{"compound": "LiMgPtSb", "space_group": "No. 216", "method": "PET-MAD-S 1.6 (machine-learned potential)", "remark": "without LO-TO splitting", "ω_max(Γ) [cm^-1]": 329}
{"compound": "CrB-type ScSi", "space_group": "Cmcm", "system": "at 5 GPa", "method": "HSEsol", "remark": "without LO-TO splitting", "ω_max(Γ) [cm^-1]": 436}
{"compound": "Sn₂Be₂SSe₃", "space_group": "No. 156", "method": "PBEsol", "remark": "without LO-TO splitting", "ω_max(Γ) [cm^-1]": 505}
{"compound": "gallium orthoarsenate", "space_group": "No. 65", "system": "on the lattice of AlAsO4", "method": "r²SCAN", "remark": "without LO-TO splitting", "ω_max(Γ) [cm^-1]": 912}
{"compound": "AlRhF6", "space_group": "R-3", "system": "+1.5% uniaxial strain along [1-100]", "method": "PBEsol", "remark": "without LO-TO splitting", "ω_max(Γ) [cm^-1]": 646}
{"compound": "CdHg₂Zn₂Te₅", "space_group": "No. 160", "method": "Stillinger-Weber (force field)", "remark": "without LO-TO splitting", "ω_max(Γ) [cm^-1]": 264}
{"compound": "Cd3Mg2Te5", "space_group": "R3m", "method": "PBEsol", "remark": "without LO-TO splitting", "ω_max(Γ) [cm^-1]": 268}
{"compound": "Pb₃Sn₂S₂Se₃", "space_group": "No. 160", "method": "r²SCAN", "remark": "without LO-TO splitting", "ω_max(Γ) [cm^-1]": 222}
{"compound": "Ti₄Zn", "space_group": "No. 139", "system": "-1.2% biaxial strain in the (100) plane", "method": "MACE-MPA-0 (machine-learned potential)", "remark": "without LO-TO splitting", "ω_max(Γ) [cm^-1]": 254}
{"compound": "FeNi₃Al₄", "space_group": "No. 123", "system": "-1.2% biaxial strain in the (100) plane", "method": "PET-OMAD-S (machine-learned potential)", "remark": "without LO-TO splitting", "ω_max(Γ) [cm^-1]": 404}
{"compound": "La₂GaGe", "space_group": "No. 225", "method": "SevenNet-l3i5 (machine-learned potential)", "remark": "without LO-TO splitting", "ω_max(Γ) [cm^-1]": 113}
{"compound": "MgCaScIn", "space_group": "No. 216", "method": "PBEsol", "remark": "without LO-TO splitting", "ω_max(Γ) [cm^-1]": 229}